* aqueous-phase ligand exchange equilibrium [Rh(H₂O)₆]³⁺ + C₃H₄N₂ ⇄ [Rh(C₃H₄N₂)(H₂O)₅]³⁺ + H₂O, ligand, in any protonation state: imidazole: LC-ωPBE-D3(BJ)/SMD//B3LYP-D4 with no outer waters (remark: the same calculation in ωB97M-V/SMD missed its lab check; the method's mean absolute error on like measurements is 10.4 log units) decadic logarithm of the complexation constant at 25 °C 15.1
* a-In-Zn-O (cation ratio In:Zn = 1:1), O atom (neighbours Zn at 1.94 Å (which has 5 O), In at 2.09 Å (5 O), In at 2.19 Å (6 O), In at 2.19 Å (6 O)), no defects, quench #3, broadening = 1 eV, energy calibrated to expt. ZnO peak: r2SCAN with half a core hole (remark: such values missed their lab check; a learned potential made the glass) O K-edge onset energy (σ = 0.25 Mb) 532.17 eV, O K-edge XAS centroid (528–548 eV) 538.44 eV, O K-edge XANES peak energy (peak 1 of 3) 534.6 eV, O K-edge absorption peak energy (2nd of 3 peaks) 537.2 eV, energy of the 3rd of 3 peaks in the O K-edge XAS spectrum 546.5 eV